diffusion of W along the (112̄3)[11̄00] symmetric tilt GB in hcp Ru by RPBE (remark: the same calculation in r2SCAN missed its lab check; may depend on the cell's width) → activation energy for migration of the W interstitial or interstitialcy along [112̄2̄] 1.45 eV